DFT results

HSE06 run on chalcopyrite MgGeP2 finished: calculated smallest direct gap = 2.127 eV [experiment: MgGeP2 (sphalerite, F-43m): band gap 2.0 eV]
LDA run on B3NP2 in No. 44, +3.6% [001] uniaxial strain finished: calculated smallest direct gap = 1.111 eV
r²SCANh run on ilmenite-type ZnSiO3 in R-3, -0.75% uniaxial strain along [1-100] finished: calculated smallest direct gap = 5.915 eV
r²SCAN run on SnSi5 in Imm2 finished: calculated smallest direct gap = 0.780 eV
r²SCAN run on Rb2AuCuSe2 in No. 12, with the lattice vectors of Cs2AuCuSe2 finished: calculated smallest direct gap = 1.664 eV
HSE06 run on NaLiCdO2 in No. 156, (11-20) plane strained biaxially by +3% finished: calculated smallest direct gap = 2.291 eV
r²SCAN+rVV10 run on PtSBr2 in P21/m, -1% biaxial strain in the (100) plane finished: calculated smallest direct gap = 1.625 eV
HSE06 run on TlGaAlP3 in No. 156, with the lattice vectors of InGaAlP3 finished: calculated smallest direct gap = 1.449 eV
evGW@r²SCAN run on NaSrLaBr6 in P3 finished: calculated smallest direct gap = 7.078 eV
MS2 run on ZnGa2SnN4 in No. 82 finished: calculated smallest direct gap = 0.745 eV
RS-DDH run on Zn3MoO6 in No. 146 finished: calculated smallest direct gap = 3.436 eV
HSEsol run on NaLiS in No. 216 finished: calculated smallest direct gap = 4.056 eV